DFT results

In6PSb5(100) surface (No. 5), slab thickness = 13.6 Å by HSE06 (remark: doubtful: it includes the strain energy of another functional's geometry) -> surface energy γ 0.41 J/m^2
BaSrPtSi (R3m), (11-20) surface, 10.7 Å film by PET-MAD-S 1.6 (machine-learned potential) -> surface energy γ 0.62 J/m^2
Ga3CoLa3Ge2(10-10) surface (No. 189), slab thickness = 6.2 Å by r²SCAN -> surface energy γ 0.94 J/m^2
ordered In0.5Al0.5P0.5Sb0.5(010) surface (No. 9), slab thickness = 4.2 Å by GGA-PBEsol -> surface energy γ 0.52 J/m^2